Calculated properties

Cu<sub>2</sub>MoO<sub>5</sub> (space group C2/m) by hybrid DFT (HSE06) → calculated VBM–CBM gap 3.2 eV
HfZrC2 (space group R-3m), (10-14) surface by DFT (r2SCAN) (remark: on (10−14), with the saddle 0.41 eV below the gas) → r2SCAN E<sub>act</sub> for surface dissociation of H<sub>2</sub>O (gas-phase initial state) 0.00 eV
CaCu2S2 (space group P-3m1) by r2SCAN, averaged at 300 K, over all directions → mean hole effective mass m<sub>h</sub>* 0.83 m0
Ag<sub>16</sub>BiGa<sub>7</sub>Al<sub>8</sub>S<sub>32</sub> (space group I-4) by r2SCANh → formation energy from the elements -0.8 eV/atom
Cu<sub>13</sub>Ge<sub>2</sub> (space group C2/m) by DFT (r2SCAN) → mean atomic volume 12 Å³/atom
Y6Sb5Se (space group C2/m), (10-1) surface by DFT (r2SCAN) → electron work function 3.6 eV
Ba3Rh(CN)3 (space group P63/m) by r2SCAN+rVV10 → calculated VBM–CBM gap 0.5 eV
NiAs-type PdTe, (20-21) surface plane by DFT (LDA) → electron work function 4.9 eV
BaTb<sub>2</sub>PdO<sub>5</sub> (space group P4/mbm) by DFT (r2SCAN) → density ρ 8.47 g/cm^3, energy above the convex hull of competing phases -9 meV atom⁻¹
realgar (As<sub>4</sub>S<sub>4</sub>) (space group P2<sub>1</sub>/c), arsenic-site silicon by the study of a defect (r2SCAN+rVV10, against HSE06's band edges) → defect formation enthalpy at mid-gap E<sub>F</sub> under the growth conditions most favourable to the defect 2.02 eV
ZrTe<sub>2</sub> (space group P-3m1) by vdW-DF3-opt2 → density ρ 6.49 g/cm^3, energy above the convex hull of competing phases -50 meV atom⁻¹, D(E<sub>F</sub>) 0.34 per eV per atom [measured: density 6.38 g/cm³]
Ag<sub>2</sub>ZnGeTe<sub>2</sub>S<sub>2</sub> (space group C2) by hybrid DFT (HSE06) → formation energy from the elements -0.3 eV/atom
HfRhSn (space group P-62m), (30-32) surface plane by DFT (r2SCAN) → γ<sub>surf</sub> 1.5 J m-2
Zr<sub>10</sub>In<sub>3</sub>Bi<sub>3</sub> (space group P-62m) by DFT (r2SCAN) → elongation of the Wulff polyhedron 1, equilibrium morphology flatness 1.03, area fraction of the dominant facet family in the Wulff shape 31.7 %, mean specific surface energy of the Wulff polyhedron 1.42 J m-2, formation energy of a 5 nm nanoparticle -0.171 eV/atom, sphericity (Wulff construction) 0.97
CsAlTiO<sub>4</sub> (space group Imm2) by DFT (r2SCAN) → magnetic moment per atom 0.0 μB/atom
Ba<sub>2</sub>HgS<sub>3</sub> (space group Pnma) by hybrid DFT (HSE06) → calculated VBM–CBM gap 2.3 eV
beta-SiB<sub>3</sub>, sulfur interstitial defect by r2SCAN, against HSE06's band edges → donor ionization energy 1.44 eV, min(E<sub>T</sub> − E<sub>V</sub>, E<sub>C</sub> − E<sub>T</sub>) for the deepest defect level 0.74 eV
Ba<sub>2</sub>BiInSe<sub>5</sub> (space group Cmc2<sub>1</sub>) by r2SCAN+rVV10 → shear modulus μ 21 GPa, Young's modulus of elasticity 54 GPa
Zr<sub>4</sub>AlN<sub>2</sub> (space group P6<sub>3</sub>/mmc), (10-13) surface plane by DFT (r2SCAN) → electron work function 3.8 eV
Mn<sub>5</sub>Al<sub>2</sub>Ge (space group I4/mmm) by DFT (r2SCAN) → calculated VBM–CBM gap 0.0 eV
K<sub>6</sub>Na<sub>3</sub>AlSb<sub>4</sub> (space group P6<sub>3</sub>/mmc) by r2SCAN+rVV10 → bulk modulus B<sub>0</sub> 20 GPa
Ag<sub>2</sub>TeO<sub>3</sub> (space group P2<sub>1</sub>/c) by HSEsol → calculated VBM–CBM gap 3.1 eV
nitratine (NaNO3) (space group R-3c) by DFT (r2SCAN) → density ρ 2.32 g/cm^3, energy above the convex hull of competing phases -249 meV atom⁻¹, cohesive energy E<sub>c</sub> 3.88 eV/atom [measured: density 2.26 g/cm³ (293 to 298 K), cohesive energy 1795.4 kJ/mol (enthalpy of atomisation at 298.15 K)]
BiCdS2Br (space group C2/m) by hybrid DFT (HSE06) → calculated minimum direct energy gap 2.61 eV, calculated band gap in the presence of spin-orbit coupling 2.19 eV